First-principles data

According to DFT (r2SCAN), Pd2As (P-62m) has a ρλ figure of merit along the worst transport axis of 16.2 ×10⁻¹⁶ Ω m².

According to r2SCAN + spin-orbit coupling, K2CoCl4F2 (C2/m) has a Co orbital magnetic moment (spin quantization axis along b) of 0.054 Bohr magnetons and an orbital moment of Co with magnetisation in the [0.18 0 1] direction of 0.022 Bohr magnetons.

According to DFT (r2SCAN), Zr5In2C3 (R-3m) has a Zr 4d electron count per atom (filled states) of 2.8, an In 5s electron count per atom (filled states) of 1.2, an indium 5s band centre (filled states only, Fermi level at zero) of -5.15 eV, an In 5p electron count per atom (filled states) of 2.2, an indium 5p band centre (filled states only, Fermi level at zero) of -2.14 eV and a C 2p electron count per atom (filled states) of 3.3.

According to r2SCAN shifted to the HSE06 gap + spin-orbit coupling, BiB2O4F (P32) has an energy at which direct absorption first reaches 1 per micrometre of 5.04 eV, a calculated E_onset − E_g of 0.00 eV, an energy at which direct absorption first reaches 10 per micrometre of 5.15 eV, a direct optical absorption coefficient α at λ = 589 nm of 0.00 per μm and an ideal solar cell efficiency for a 0.5 μm thick absorber with direct absorption only of 0.0 %.

According to r2SCAN+rVV10, GaGe2Bi (I-42d) has a CIE 1976 lightness of 71, an a* of 2, a b* value of -6 and a CIELAB chroma C* of 6.

At the DFT (r2SCAN) level, ZrCo4Ni (F-43m) shows a mean atomic volume of 13 Å³/atom.

At the DFT (r2SCAN) level, MgFe4Al8 (I4/mmm) shows a reflectance at a wavelength of 450 nm of 49 %, a reflectance at a wavelength of 550 nm of 47 %, a reflectance at a wavelength of 633 nm of 50 % and a reflectance at a wavelength of 650 nm of 51 %.

According to hybrid DFT (HSE06), AuP10 (P-1) has a calculated minimum direct energy gap of 1.59 eV, a calculated E_g (with SOC) of 1.52 eV and a calculated direct band gap with SOC of 1.59 eV.

At the r2SCAN+rVV10 level, AgAu2GeSe4 (I222) shows a reflectance at a wavelength of 450 nm of 33 %, a reflectance at a wavelength of 550 nm of 32 %, a reflectance at a wavelength of 633 nm of 27 % and a reflectance at a wavelength of 650 nm of 26 %.

According to DFT (r2SCAN), PuPt5 (F-43m) has a reflectance at a wavelength of 450 nm of 59 %, a reflectance at a wavelength of 550 nm of 61 %, a reflectance at a wavelength of 633 nm of 62 % and a reflectance at a wavelength of 650 nm of 63 %.

According to DFT (r2SCAN), Au4InBiSb2 (I4/mmm) has a ρλ figure of merit along the worst transport axis of 10.6 ×10⁻¹⁶ Ω m².

According to DFT (r2SCAN), Ca6Ni2Cu (Immm) has an unscreened plasma frequency of 2.44 eV, an rms electron group velocity at E_F of 3.17 ×10⁵ m/s, a product of resistivity and mean free path of 27.7 ×10⁻¹⁶ Ω m², an ω_p,min of 2.37 eV, a largest principal value of ω_p of 2.50 eV and an electrical resistivity times electron mean free path (ρ·λ) for transport along the best axis of 25.7 ×10⁻¹⁶ Ω m².

At the r2SCAN+U level, KMg2FeAlSi3O12 (P1) shows a K 3p electron count per atom (filled states) of 6.0, a centre of gravity of the occupied K 3p states with respect to the top of the valence band of -11.38 eV, a Fe 3d electron count per atom (filled states) of 5.6, a centre of gravity of the occupied Fe 3d states with respect to the top of the valence band of -5.13 eV, an Al 3p electron count per atom (filled states) of 0.7 and a centre of gravity of the occupied Al 3p states with respect to the top of the valence band of -3.56 eV.

At the r2SCAN+rVV10 level, MnTe2S6 (C2/m) shows a C44 of 3.0 GPa, a C55 of 10.3 GPa, a C66 of 6.2 GPa, a C15 of 0.7 GPa, a C25 of 1.2 GPa and a C35 of 6.5 GPa.

At the r2SCAN+U level, Ac2Pu2O7 (Fd-3m) shows a net magnetization of 0.51 T.

At the r2SCAN+rVV10 level, LaY2Se3 (P-3m1) shows a compression modulus of 83 GPa.